DFT results

| Formula | Space group | Method | Result |
|---|---|---|---|
| ordered Ga$_{0.875}$Al$_{0.125}$As | F-43m | GW (G0W0 from r²SCAN) | QP weight at the VBM 0.78; QP weight at the CBM 0.79; theoretical E$_{gap}$ with SO coupling 1.45 eV |
| lanthanum magnesium titanate | P2$_1$/c | GW (G0W0 from r²SCAN) | QP weight at the VBM 0.76; QP weight at the CBM 0.76 |